With r²SCAN+rVV10, we obtain for the etch step (*N)2(*NH)SiF + HF(g) + H2O(g) → (*N)2SiF2···*NH2 + H2O(g) (HF adding across the Si-N back bond (to *NH), with H2O as the proton's relay) on F/NH-terminated a-Si₃N₄ (4.3 F/nm², 4.3 NH/nm²) (reacting Si with initial Si–F 1.59 Å and Si–N 1.69, 1.80 and 1.84 Å, 1.16 nm² supercell) (remark: its edge-sharing tetrahedra may be unusually reactive; one patch of a glass that a learned potential made; one site of one small amorphous model; other bonds change too; the surface is metastable, as it has a lower form) a zero-point contribution to ΔE_rxn from separated reactants to separated products of 0.15 eV. With HSE06 on r²SCAN geometries (VASP), we obtain for lithium interstitial at an intrinsic-type stacking fault with (111) fault plane in InAs (space group F-43m, #216) (net charge +1 e) (remark: not checked against measurements; uncertain by about 0.005 eV from the potential step across the fault) a minimum segregation energy over sites in the planar fault, for the side of the polar fault on which the defect has the lower energy, negative if bound to the fault of 0.164 eV and a minimum segregation energy over sites near the planar fault, for the side of the polar fault on which the defect has the lower energy, negative if bound to the fault of -0.003 eV. With RPBE on r²SCAN geometries, we obtain for one impact of a neutral 25 eV Ar atom on Si(111), with one H on each top Si atom (incident along the normal, on a line that passes 1.72 Å from H 1.5 Å above the top and 1.72 Å from Si at the top, slab at 0 K, at the moment of the greatest force on the projectile) (remark: not checked against measurements; one trajectory, not a mean) a potential energy V (zero for the slab at rest with the projectile far away) of 17.02 eV. Calculations on the recoil ejection of Hf from the surface of amorphous HfO2 with 6.7 OH per nm² (kick along the outward normal to the Hf atom, which has 7 Hf-O bonds to the surface and lies 4.27 Å below the highest atom, 1.19 nm² cell at 0 K) with r²SCAN molecular dynamics (remark: not checked against measurements; it passes close to another atom; a learned potential made the glass; from the kinematics of one elastic head-on hit from behind, so not a sputtering threshold) yield a lowest helium-ion bombardment energy capable of producing the threshold recoil of 310 eV, a lowest neon-ion bombardment energy capable of producing the threshold recoil of 72.9 eV, a lowest argon-ion bombardment energy capable of producing the threshold recoil of 44.5 eV, a lowest krypton-ion bombardment energy capable of producing the threshold recoil of 30.6 eV, a lowest xenon-ion bombardment energy capable of producing the threshold recoil of 27.2 eV and an electron energy at which the maximum energy transfer T_max equals the threshold recoil energy of 1060 keV.